r2SCAN run on Cu diffusion along the Σ5 (210)[001] symmetric tilt grain boundary in fcc Ir (remark: this method missed its lab check) finished: energy of the substitutional Cu above the most stable state of Cu there = 0.00 eV, energy of the pair of substitutional Cu and a vacancy on Ir sites above the most stable state of Cu there = 1.21 eV, energy of the Cu interstitial or interstitialcy above the most stable state of Cu there = 0.55 eV